Relaxed structures from a DFT study of the reaction O-H* + Hf(NEtMe)4 → O-Hf(NEtMe)3* + HNEtMe (first ligand exchange) on chlorinated α-Al2O3(0001), with 5.1 terminal Cl and 5.1 bridging OH per nm²

They can include metastable forms and reference structures, such as a clean host or a free molecule. Learned potentials proposed many of the starting structures, and made any amorphous part.

A slab (Al56Cl14H14O84), relaxed in r2SCAN+rVV10 with the first 49 atoms held:
168
Lattice="12.5758 0 0 -6.2879 10.891 0 0 0 32.5" pbc="T T F"
Cl 7.958 1.451 6
Cl 3.473 2.996 6
Cl -1.035 4.543 6
Cl 7.07 6.114 6
Cl 2.557 7.667 6
Cl -1.926 9.218 6
Cl 6.163 10.778 6.001
H 1.761 1.189 7.833
H 9.84 2.75 7.829
H 5.354 4.301 7.833
H 0.86 5.86 7.831
H -3.632 7.416 7.831
H 4.453 8.972 7.831
H -0.038 10.528 7.832
Al 7.937 1.525 8.087
Al 3.446 3.079 8.087
Al -1.046 4.635 8.087
Al 7.04 6.192 8.087
Al 2.547 7.748 8.087
Al -1.944 9.303 8.087
Al 6.141 10.86 8.087
O 1.212 1.088 8.631
O 9.296 2.645 8.631
O 4.805 4.2 8.631
O 0.312 5.756 8.629
O -4.177 7.312 8.631
O 3.905 8.868 8.629
O -0.585 10.424 8.63
O 10.987 0.624 8.8
O 3.785 1.535 8.829
O 6.496 2.179 8.801
O -0.706 3.09 8.828
O 2.005 3.735 8.8
O 7.377 4.646 8.828
O -2.487 5.291 8.801
O 2.886 6.202 8.827
O 5.598 6.847 8.8
O -1.605 7.758 8.828
O 1.106 8.403 8.801
O 6.479 9.314 8.828
O -3.385 9.959 8.801
O 1.988 10.87 8.827
Al 5.338 1.126 9.641
Al 0.847 2.682 9.64
Al 8.931 4.238 9.641
Al 4.44 5.794 9.639
Al -0.051 7.349 9.64
Al -4.543 8.906 9.641
Al 3.542 10.462 9.64
Al 2.735 0.52 9.987
Al 10.819 2.076 9.985
Al 6.328 3.632 9.986
Al 1.837 5.188 9.986
Al -2.655 6.744 9.986
Al 5.43 8.299 9.986
Al 0.938 9.856 9.986
O 4.308 0.078 10.88
O 6.747 0.546 10.912
O 9.61 0.964 10.923
O -0.184 1.634 10.879
O 2.255 2.102 10.912
O 5.119 2.52 10.923
O 7.901 3.19 10.88
O 10.339 3.658 10.913
O 0.627 4.076 10.923
O 3.41 4.746 10.878
O 5.848 5.214 10.912
O 8.712 5.632 10.923
O -1.082 6.302 10.88
O 1.357 6.769 10.912
O 4.22 7.188 10.922
O 7.003 7.858 10.879
O -3.135 8.325 10.913
O -0.271 8.743 10.924
O 2.511 9.414 10.879
O 4.95 9.881 10.912
O -4.762 10.299 10.923
Al 12.562 0.003 11.736
Al 8.071 1.559 11.737
Al 3.58 3.115 11.736
Al -0.912 4.671 11.737
Al 7.173 6.227 11.736
Al 2.681 7.783 11.736
Al -1.81 9.338 11.737
Al 5.408 1.029 12.245
Al 0.916 2.585 12.245
Al 9.001 4.141 12.245
Al 4.509 5.697 12.244
Al 0.018 7.253 12.245
Al -4.473 8.809 12.245
Al 3.611 10.365 12.244
O 8.36 0.068 13.059
O 11.224 0.488 13.069
O 1.087 0.955 13.102
O 3.869 1.624 13.057
O 6.733 2.043 13.069
O 9.172 2.51 13.103
O -0.623 3.18 13.059
O 2.241 3.6 13.069
O 4.68 4.066 13.102
O 7.462 4.736 13.058
O -2.25 5.155 13.07
O 0.189 5.622 13.103
O 2.97 6.291 13.057
O 5.834 6.711 13.069
O 8.273 7.178 13.103
O -1.521 7.847 13.059
O 1.343 8.267 13.069
O 3.782 8.734 13.102
O 6.563 9.403 13.057
O -3.148 9.823 13.069
O -0.709 10.29 13.103
Al 2.659 0.513 13.999
Al 10.744 2.068 14.002
Al 6.252 3.624 14
Al 1.761 5.18 14.001
Al -2.73 6.736 14.002
Al 5.354 8.292 14
Al 0.863 9.848 14.002
Al 8.14 1.463 14.336
Al 3.649 3.019 14.335
Al -0.843 4.575 14.336
Al 7.242 6.131 14.336
Al 2.75 7.687 14.335
Al -1.741 9.243 14.336
Al -6.232 10.799 14.335
O 6.982 0.413 15.183
O 9.692 1.05 15.155
O 2.492 1.967 15.179
O 5.201 2.606 15.153
O -2 3.524 15.183
O 0.709 4.161 15.155
O 6.084 5.08 15.181
O 8.794 5.718 15.154
O 1.594 6.635 15.18
O 4.302 7.273 15.154
O -2.899 8.192 15.183
O -0.189 8.829 15.155
O 5.187 9.746 15.18
O -4.68 10.385 15.153
O -0.31 1.499 15.358
O 7.774 3.055 15.357
O 3.283 4.61 15.357
O -1.207 6.167 15.359
O 6.876 7.722 15.356
O 2.385 9.278 15.358
O -2.107 10.834 15.356
Al 5.539 1.064 15.898
Al 1.051 2.619 15.898
Al 9.133 4.175 15.898
Al 4.643 5.73 15.898
Al 0.153 7.287 15.898
Al -4.342 8.843 15.898
Al 3.746 10.398 15.898
H 11.723 1.388 16.159
H 7.231 2.947 16.157
H 2.74 4.5 16.158
H -1.751 6.057 16.158
H 6.333 7.613 16.157
H 1.842 9.168 16.159
H -2.65 10.727 16.157
Cl 5.516 1.15 17.984
Cl 1.064 2.702 17.984
Cl 9.115 4.26 17.985
Cl 4.636 5.812 17.985
Cl 0.161 7.376 17.985
Cl -4.361 8.93 17.985
Cl 3.756 10.482 17.985

A slab (Al56C12Cl14H46HfN4O84), relaxed in r2SCAN+rVV10 with the first 49 atoms held:
217
Lattice="12.5758 0 0 -6.2879 10.891 0 0 0 32.5" pbc="T T F"
Cl 7.958 1.451 6
Cl 3.473 2.996 6
Cl -1.035 4.543 6
Cl 7.07 6.114 6
Cl 2.557 7.667 6
Cl -1.926 9.218 6
Cl 6.163 10.778 6.001
H 1.761 1.189 7.833
H 9.84 2.75 7.829
H 5.354 4.301 7.833
H 0.86 5.86 7.831
H -3.632 7.416 7.831
H 4.453 8.972 7.831
H -0.038 10.528 7.832
Al 7.937 1.525 8.087
Al 3.446 3.079 8.087
Al -1.046 4.635 8.087
Al 7.04 6.192 8.087
Al 2.547 7.748 8.087
Al -1.944 9.303 8.087
Al 6.141 10.86 8.087
O 1.212 1.088 8.631
O 9.296 2.645 8.631
O 4.805 4.2 8.631
O 0.312 5.756 8.629
O -4.177 7.312 8.631
O 3.905 8.868 8.629
O -0.585 10.424 8.63
O 10.987 0.624 8.8
O 3.785 1.535 8.829
O 6.496 2.179 8.801
O -0.706 3.09 8.828
O 2.005 3.735 8.8
O 7.377 4.646 8.828
O -2.487 5.291 8.801
O 2.886 6.202 8.827
O 5.598 6.847 8.8
O -1.605 7.758 8.828
O 1.106 8.403 8.801
O 6.479 9.314 8.828
O -3.385 9.959 8.801
O 1.988 10.87 8.827
Al 5.338 1.126 9.641
Al 0.847 2.682 9.64
Al 8.931 4.238 9.641
Al 4.44 5.794 9.639
Al -0.051 7.349 9.64
Al -4.543 8.906 9.641
Al 3.542 10.462 9.64
Al 2.734 0.521 9.987
Al 10.819 2.076 9.985
Al 6.328 3.632 9.986
Al 1.837 5.187 9.986
Al -2.655 6.744 9.985
Al 5.43 8.299 9.986
Al 0.938 9.856 9.985
O 4.307 0.079 10.88
O 6.746 0.545 10.911
O 9.609 0.964 10.923
O -0.184 1.635 10.88
O 2.255 2.103 10.915
O 5.118 2.52 10.924
O 7.902 3.189 10.878
O 10.34 3.657 10.913
O 0.628 4.076 10.925
O 3.409 4.746 10.88
O 5.848 5.213 10.912
O 8.713 5.632 10.922
O -1.082 6.302 10.88
O 1.356 6.769 10.911
O 4.22 7.187 10.922
O 7.003 7.858 10.879
O -3.135 8.325 10.912
O -0.272 8.743 10.923
O 2.511 9.414 10.878
O 4.95 9.881 10.911
O -4.763 10.3 10.923
Al 12.562 0.004 11.736
Al 8.07 1.558 11.735
Al 3.581 3.116 11.741
Al -0.912 4.671 11.737
Al 7.174 6.226 11.736
Al 2.681 7.783 11.734
Al -1.811 9.339 11.736
Al 5.405 1.029 12.244
Al 0.917 2.586 12.246
Al 9.003 4.14 12.243
Al 4.511 5.698 12.245
Al 0.017 7.254 12.243
Al -4.474 8.809 12.245
Al 3.611 10.364 12.244
O 8.359 0.067 13.059
O 11.223 0.487 13.069
O 1.087 0.956 13.103
O 3.868 1.626 13.062
O 6.732 2.041 13.065
O 9.173 2.509 13.103
O -0.622 3.18 13.062
O 2.242 3.603 13.077
O 4.679 4.067 13.104
O 7.465 4.736 13.052
O -2.25 5.154 13.07
O 0.187 5.623 13.103
O 2.969 6.29 13.056
O 5.837 6.713 13.069
O 8.275 7.177 13.104
O -1.522 7.847 13.057
O 1.342 8.267 13.068
O 3.782 8.734 13.101
O 6.562 9.401 13.06
O -3.149 9.823 13.068
O -0.71 10.29 13.102
Al 2.659 0.514 14.003
Al 10.744 2.067 14.003
Al 6.256 3.621 13.994
Al 1.758 5.184 13.997
Al -2.728 6.736 14
Al 5.353 8.291 14.005
Al 0.861 9.847 14.002
Al 8.139 1.46 14.334
Al 3.65 3.025 14.345
Al -0.843 4.575 14.339
Al 7.248 6.13 14.335
Al 2.749 7.687 14.332
Al -1.744 9.242 14.334
Al -6.235 10.798 14.334
O 4.297 7.273 15.147
O -4.684 10.386 15.15
O 6.981 0.412 15.185
O 9.691 1.049 15.157
O 2.492 1.971 15.188
O 5.203 2.605 15.154
O -1.999 3.525 15.189
O 0.713 4.166 15.158
O 6.089 5.073 15.163
O 8.799 5.715 15.159
O 1.592 6.636 15.178
O -2.9 8.19 15.18
O -0.191 8.831 15.152
O 5.185 9.748 15.184
O 7.769 3.052 15.336
O -0.313 1.5 15.352
O 3.301 4.617 15.393
O -1.208 6.169 15.354
O 6.88 7.714 15.373
O 2.382 9.277 15.354
O -2.112 10.832 15.352
Al 5.535 1.06 15.896
Al 1.045 2.619 15.897
Al 9.125 4.166 15.895
Al 4.669 5.743 15.899
Al 0.151 7.289 15.895
Al -4.341 8.846 15.897
Al 3.741 10.396 15.9
H 7.23 2.951 16.141
H 11.722 1.392 16.154
H 2.729 4.517 16.174
H -1.757 6.07 16.152
H 6.356 7.575 16.185
H 1.844 9.165 16.158
H -2.645 10.716 16.16
Cl 5.469 1.128 17.984
Cl 0.993 2.691 17.986
Cl 9.023 4.17 17.982
Cl 4.92 5.954 17.963
Cl 0.147 7.368 17.98
Cl -4.307 8.986 17.981
Cl 3.709 10.461 17.989
H 2.381 5.797 19.211
H -2.478 6.627 19.359
H 7.527 0.467 19.971
H -1.334 4.493 20.031
H 3.086 3.572 20.056
H 1.08 5.02 20.086
H 3.351 7.866 20.1
C 2.064 5.479 20.218
H 0.2 9.163 20.208
C -2.456 6.973 20.406
H 7.979 7.305 20.442
H -2.241 8.046 20.367
C 3.038 4.424 20.74
H 4.049 4.82 20.839
H -0.882 10.381 20.869
C 7.496 0.011 20.962
H 8.449 5.714 21.028
C -3.841 6.768 21.019
C 0.082 9.872 21.041
C -1.429 4.87 21.062
N -1.377 6.318 21.12
N 1.926 6.64 21.08
C 3.107 7.479 21.103
H 2.175 10.433 21.151
H -2.355 4.453 21.482
H 3.998 6.954 21.475
H -0.605 4.434 21.643
H 7.356 0.811 21.69
H 2.717 4.062 21.72
H 2.947 8.339 21.758
H -3.864 7.137 22.046
Hf 0.222 7.101 22.112
N 0.034 9.117 22.285
H -1.113 10.543 23.342
C -0.202 9.935 23.455
H -2.296 5.816 23.688
H 0.625 10.624 23.667
H 2.514 6.174 23.791
N 0.426 6.344 24.004
H -2.055 7.499 24.165
H -0.326 9.3 24.334
C 1.734 5.994 24.533
C -1.998 6.462 24.514
H 1.786 4.932 24.818
C -0.601 6.123 25.003
H -0.582 5.072 25.34
H -2.724 6.345 25.32
H 1.975 6.582 25.431
H -0.373 6.725 25.9

A slab (Al56C12Cl14H46HfN4O84), relaxed in r2SCAN+rVV10 with the first 49 atoms held:
217
Lattice="12.5758 0 0 -6.2879 10.891 0 0 0 32.5" pbc="T T F"
Cl 7.958 1.451 6
Cl 3.473 2.996 6
Cl -1.035 4.543 6
Cl 7.07 6.114 6
Cl 2.557 7.667 6
Cl -1.926 9.218 6
Cl 6.163 10.778 6.001
H 1.761 1.189 7.833
H 9.84 2.75 7.829
H 5.354 4.301 7.833
H 0.86 5.86 7.831
H -3.632 7.416 7.831
H 4.453 8.972 7.831
H -0.038 10.528 7.832
Al 7.937 1.525 8.087
Al 3.446 3.079 8.087
Al -1.046 4.635 8.087
Al 7.04 6.192 8.087
Al 2.547 7.748 8.087
Al -1.944 9.303 8.087
Al 6.141 10.86 8.087
O 1.212 1.088 8.631
O 9.296 2.645 8.631
O 4.805 4.2 8.631
O 0.312 5.756 8.629
O -4.177 7.312 8.631
O 3.905 8.868 8.629
O -0.585 10.424 8.63
O 10.987 0.624 8.8
O 3.785 1.535 8.829
O 6.496 2.179 8.801
O -0.706 3.09 8.828
O 2.005 3.735 8.8
O 7.377 4.646 8.828
O -2.487 5.291 8.801
O 2.886 6.202 8.827
O 5.598 6.847 8.8
O -1.605 7.758 8.828
O 1.106 8.403 8.801
O 6.479 9.314 8.828
O -3.385 9.959 8.801
O 1.988 10.87 8.827
Al 5.338 1.126 9.641
Al 0.847 2.682 9.64
Al 8.931 4.238 9.641
Al 4.44 5.794 9.639
Al -0.051 7.349 9.64
Al -4.543 8.906 9.641
Al 3.542 10.462 9.64
Al 2.735 0.521 9.987
Al 10.819 2.076 9.985
Al 6.328 3.632 9.986
Al 1.837 5.188 9.986
Al -2.655 6.744 9.986
Al 5.43 8.299 9.986
Al 0.938 9.856 9.986
O 4.307 0.078 10.881
O 6.746 0.545 10.911
O 9.609 0.964 10.922
O -0.184 1.635 10.879
O 2.255 2.103 10.914
O 5.118 2.52 10.923
O 7.901 3.19 10.878
O 10.34 3.658 10.912
O 0.628 4.076 10.924
O 3.409 4.746 10.879
O 5.848 5.214 10.912
O 8.713 5.632 10.922
O -1.082 6.302 10.88
O 1.356 6.77 10.912
O 4.22 7.188 10.922
O 7.003 7.857 10.879
O -3.135 8.325 10.913
O -0.272 8.743 10.924
O 2.511 9.414 10.879
O 4.949 9.881 10.911
O -4.763 10.3 10.923
Al 12.562 0.004 11.734
Al 8.07 1.559 11.735
Al 3.581 3.116 11.738
Al -0.912 4.671 11.737
Al 7.174 6.226 11.736
Al 2.681 7.783 11.735
Al -1.81 9.338 11.738
Al 5.406 1.029 12.245
Al 0.917 2.586 12.245
Al 9.003 4.14 12.244
Al 4.51 5.699 12.244
Al 0.017 7.254 12.244
Al -4.473 8.808 12.245
Al 3.61 10.365 12.244
O 8.358 0.066 13.059
O 11.223 0.487 13.067
O 1.087 0.956 13.101
O 3.867 1.625 13.059
O 6.732 2.041 13.065
O 9.173 2.509 13.102
O -0.622 3.18 13.06
O 2.242 3.602 13.074
O 4.679 4.067 13.102
O 7.465 4.736 13.053
O -2.25 5.154 13.07
O 0.188 5.623 13.103
O 2.969 6.291 13.056
O 5.836 6.713 13.068
O 8.276 7.177 13.105
O -1.521 7.847 13.06
O 1.342 8.267 13.07
O 3.781 8.734 13.101
O 6.563 9.402 13.057
O -3.148 9.823 13.069
O -0.71 10.29 13.105
Al 2.659 0.514 14.001
Al 10.743 2.067 14.002
Al 6.255 3.622 13.994
Al 1.759 5.184 13.998
Al -2.728 6.735 14.003
Al 5.353 8.291 14.002
Al 0.861 9.847 14.004
Al 8.138 1.46 14.334
Al 3.648 3.024 14.34
Al -0.843 4.575 14.337
Al 7.247 6.13 14.335
Al 2.749 7.688 14.334
Al -1.741 9.242 14.338
Al -6.234 10.798 14.331
O 5.201 2.606 15.148
O 4.299 7.273 15.148
O -4.683 10.387 15.148
O 6.98 0.412 15.187
O 9.69 1.049 15.154
O 2.491 1.971 15.185
O -1.999 3.524 15.186
O 0.712 4.164 15.157
O 6.088 5.074 15.167
O 8.797 5.714 15.161
O 1.595 6.635 15.181
O -2.899 8.19 15.184
O -0.189 8.828 15.158
O 5.186 9.746 15.179
O -0.314 1.498 15.35
O 7.768 3.052 15.338
O 3.296 4.615 15.383
O -1.209 6.168 15.352
O 6.88 7.716 15.369
O 2.385 9.278 15.361
O -2.109 10.832 15.358
Al 5.535 1.066 15.897
Al 1.044 2.617 15.894
Al 9.127 4.164 15.895
Al 4.662 5.739 15.895
Al 0.153 7.284 15.901
Al -4.342 8.847 15.895
Al 3.747 10.399 15.899
H 7.232 2.947 16.145
H 11.726 1.386 16.155
H 2.729 4.513 16.167
H -1.753 6.065 16.152
H 6.349 7.587 16.177
H 1.842 9.169 16.162
H -2.648 10.721 16.162
Cl 5.479 1.183 17.983
Cl 0.991 2.677 17.982
Cl 9.04 4.16 17.983
Cl 4.846 5.923 17.97
Cl 0.143 7.332 17.987
Cl -4.327 8.989 17.979
Cl 3.762 10.491 17.985
H -2.528 6.512 19.345
H 2.509 5.466 19.45
H 0.803 10.181 19.526
H 1.894 8.887 20.035
H 1.005 4.879 20.131
H -2.327 8.038 20.191
C -2.521 6.972 20.347
H 2.76 3.167 20.377
H -1.495 4.442 20.398
C 2.016 5.202 20.399
H 7.912 7.275 20.372
C 1.283 9.716 20.4
H 3.765 7.215 20.657
H 1.962 10.469 20.832
C 2.765 4.036 21.038
C -3.898 6.79 20.98
H -1.001 10.847 20.981
H 8.409 5.736 21.063
N -1.429 6.435 21.133
H 3.808 4.29 21.237
N 1.908 6.38 21.239
C -1.489 5 21.347
N 0.302 9.256 21.365
C 3.182 6.991 21.564
C -0.508 10.361 21.84
H -2.367 4.688 21.928
H -0.609 4.663 21.913
Hf 0.224 7.287 21.934
H 2.298 3.755 21.985
H -3.924 7.227 21.981
H 3.029 7.946 22.081
H 3.808 6.371 22.219
H 6.42 0.245 22.294
H -2.221 9.166 22.415
C -1.56 9.926 22.844
H -2.181 10.771 23.144
H -1.096 9.506 23.738
H -2 6.972 23.979
N 0.074 7.043 23.963
H 2.131 7.345 24.268
H -1.196 4.672 24.588
C -1.171 6.836 24.682
C 1.232 7.08 24.833
C -1.305 5.462 25.335
H 1.439 6.117 25.319
H -1.291 7.612 25.457
H 1.114 7.832 25.629
H -2.284 5.357 25.808
H -0.549 5.305 26.106

A slab (Al56C12Cl14H46HfN4O84), relaxed in r2SCAN+rVV10 with the first 49 atoms held:
217
Lattice="12.5758 0 0 -6.2879 10.891 0 0 0 32.5" pbc="T T F"
Cl 7.958 1.451 6
Cl 3.473 2.996 6
Cl -1.035 4.543 6
Cl 7.07 6.114 6
Cl 2.557 7.667 6
Cl -1.926 9.218 6
Cl 6.163 10.778 6.001
H 1.761 1.189 7.833
H 9.84 2.75 7.829
H 5.354 4.301 7.833
H 0.86 5.86 7.831
H -3.632 7.416 7.831
H 4.453 8.972 7.831
H -0.038 10.528 7.832
Al 7.937 1.525 8.087
Al 3.446 3.079 8.087
Al -1.046 4.635 8.087
Al 7.04 6.192 8.087
Al 2.547 7.748 8.087
Al -1.944 9.303 8.087
Al 6.141 10.86 8.087
O 1.212 1.088 8.631
O 9.296 2.645 8.631
O 4.805 4.2 8.631
O 0.312 5.756 8.629
O -4.177 7.312 8.631
O 3.905 8.868 8.629
O -0.585 10.424 8.63
O 10.987 0.624 8.8
O 3.785 1.535 8.829
O 6.496 2.179 8.801
O -0.706 3.09 8.828
O 2.005 3.735 8.8
O 7.377 4.646 8.828
O -2.487 5.291 8.801
O 2.886 6.202 8.827
O 5.598 6.847 8.8
O -1.605 7.758 8.828
O 1.106 8.403 8.801
O 6.479 9.314 8.828
O -3.385 9.959 8.801
O 1.988 10.87 8.827
Al 5.338 1.126 9.641
Al 0.847 2.682 9.64
Al 8.931 4.238 9.641
Al 4.44 5.794 9.639
Al -0.051 7.349 9.64
Al -4.543 8.906 9.641
Al 3.542 10.462 9.64
Al 2.735 0.52 9.987
Al 10.82 2.076 9.985
Al 6.328 3.632 9.987
Al 1.837 5.188 9.986
Al -2.655 6.744 9.985
Al 5.429 8.3 9.986
Al 0.938 9.856 9.986
O 4.308 0.078 10.88
O 6.747 0.546 10.913
O 9.61 0.964 10.923
O -0.183 1.633 10.879
O 2.256 2.102 10.914
O 5.119 2.52 10.924
O 7.901 3.189 10.879
O 10.339 3.657 10.91
O 0.628 4.076 10.922
O 3.409 4.746 10.88
O 5.847 5.214 10.912
O 8.711 5.632 10.921
O -1.081 6.302 10.878
O 1.357 6.77 10.912
O 4.219 7.188 10.923
O 7.002 7.858 10.879
O -3.135 8.326 10.912
O -0.271 8.744 10.923
O 2.511 9.414 10.879
O 4.95 9.881 10.913
O -4.763 10.299 10.924
Al 12.563 0.003 11.738
Al 8.071 1.559 11.737
Al 3.58 3.116 11.738
Al -0.912 4.67 11.733
Al 7.173 6.227 11.734
Al 2.681 7.783 11.737
Al -1.81 9.338 11.737
Al 5.408 1.029 12.246
Al 0.918 2.585 12.245
Al 9 4.141 12.243
Al 4.509 5.698 12.245
Al 0.018 7.253 12.243
Al -4.473 8.81 12.245
Al 3.611 10.365 12.245
O 8.36 0.069 13.059
O 11.225 0.488 13.071
O 1.087 0.955 13.106
O 3.869 1.624 13.06
O 6.733 2.044 13.071
O 9.171 2.51 13.103
O -0.622 3.178 13.055
O 2.242 3.6 13.071
O 4.679 4.067 13.103
O 7.46 4.735 13.053
O -2.25 5.154 13.062
O 0.19 5.622 13.1
O 2.969 6.291 13.061
O 5.834 6.713 13.069
O 8.273 7.178 13.099
O -1.52 7.848 13.057
O 1.342 8.266 13.07
O 3.782 8.734 13.103
O 6.563 9.404 13.061
O -3.148 9.824 13.07
O -0.708 10.29 13.105
Al 2.66 0.512 14.003
Al 10.744 2.068 13.998
Al 6.253 3.624 13.998
Al 1.76 5.181 14.003
Al -2.729 6.734 13.998
Al 5.353 8.293 14.004
Al 0.864 9.848 14.002
Al 8.141 1.464 14.339
Al 3.649 3.019 14.338
Al -0.843 4.572 14.329
Al 7.241 6.132 14.33
Al 2.748 7.687 14.337
Al -1.74 9.242 14.336
Al -6.231 10.799 14.341
O 8.791 5.717 15.143
O 6.984 0.412 15.184
O 9.695 1.05 15.155
O 2.492 1.968 15.184
O 5.203 2.606 15.155
O -1.999 3.521 15.175
O 0.708 4.163 15.15
O 6.086 5.077 15.173
O 1.591 6.638 15.19
O 4.3 7.273 15.155
O -2.898 8.19 15.177
O -0.187 8.829 15.159
O 5.186 9.748 15.186
O -4.679 10.383 15.157
O -1.218 6.161 15.337
O -0.305 1.5 15.368
O 7.78 3.055 15.367
O 3.286 4.611 15.368
O 6.876 7.72 15.36
O 2.383 9.28 15.351
O -2.105 10.833 15.361
Al 5.542 1.064 15.9
Al 1.053 2.625 15.902
Al 9.14 4.181 15.891
Al 4.649 5.731 15.894
Al 0.137 7.278 15.893
Al -4.337 8.839 15.897
Al 3.742 10.398 15.901
H 1.837 9.179 16.15
H 11.719 1.394 16.162
H 7.23 2.948 16.163
H 2.742 4.496 16.167
H -1.742 6.047 16.151
H 6.339 7.603 16.164
H -2.648 10.72 16.161
Cl 5.542 1.148 17.988
Cl 1.084 2.756 17.987
Cl 9.197 4.329 17.973
Cl 4.719 5.832 17.979
Cl 0.008 7.294 17.979
Cl -4.317 8.922 17.984
Cl 3.693 10.467 17.987
H 2.401 7.967 19.355
H 0.14 0.005 19.469
H 8.404 2.243 19.777
H 7.835 0.61 20.095
H 11.667 1.229 20.203
H 2.856 5.677 20.236
H 3.957 7.879 20.161
C 2.878 7.839 20.34
C -0.175 0.452 20.425
H 0.529 9.198 20.542
C 8.098 1.555 20.576
H 6.769 8.79 20.623
H 0.714 0.935 20.859
H 9.248 4.104 20.879
C 2.501 6.469 20.896
H 7.181 1.967 21.029
H -1.709 3.407 21.017
H 1.419 6.355 20.988
N 2.531 8.948 21.207
N 5.55 10.346 21.317
C 1.109 9.083 21.47
N 9.136 1.345 21.564
C 9.981 3.706 21.582
C 6.516 9.292 21.572
H 2.943 6.319 21.884
H -5.115 9.729 21.937
H 0.691 8.234 22.025
H 0.918 9.979 22.078
Hf 3.637 10.417 22.051
H -2.316 4.515 22.26
H 5.089 7.798 22.251
C 9.416 2.524 22.367
C 6.033 8.253 22.571
H 6.766 7.451 22.667
H 8.503 2.851 22.895
H 10.134 2.248 23.148
H 5.874 8.694 23.556
H 2.397 8.461 24.138
N 3.639 10.143 24.078
H 11.436 0.679 24.234
C 2.985 9.084 24.816
C 10.82 0.052 24.896
H 3.718 8.429 25.315
H 9.412 1.613 25.416
H 5.246 10.287 25.426
H 2.304 9.459 25.591
C 10.12 0.948 25.915
H 10.846 1.555 26.46
H 9.568 0.358 26.648
